Computed values

DFT (LDA) gives a (001)-oriented surface of TiO2(B) (#12) (6.3 Å thick layer) an electron affinity of 4.89 eV. In experiments on TiO2 (phase not stated), the electron affinity is 4.1 eV (from conduction band minimum versus vacuum).
DFT (LDA) predicts that Si(110) (H-terminated 5.8 Å slab) has an electron affinity of 3.58 eV.